Simulation summary

Formula	Symmetry	Case	Method	Remark	Result
CuAl5S8	F-43m	neutral Al vacancy (6-fold site), 28-atom cell	PBE	doubtful	cell spin magnetic moment 0.083 μB; maximum atom-resolved spin moment 0.016 μB
half-Heusler ScPtSb	F-43m	Fe substituting for Pt, 1 in 8	r2SCAN	doubtful: the moment doesn't fit the electron count, so bands are partly filled on this k-mesh	cell spin magnetic moment 1.778 μB; maximum atom-resolved spin moment 1.964 μB
wurtzite AlAs	-	Sn(As) defect, substituted fraction x = 1/18	HSEsol	doubtful	cell spin magnetic moment 1 μB
Sr2GaSbO6	I4/m	neutral Sb vacancy, 40-atom cell	r2SCAN+rVV10	-	cell spin magnetic moment 5 μB; maximum atom-resolved spin moment 0.679 μB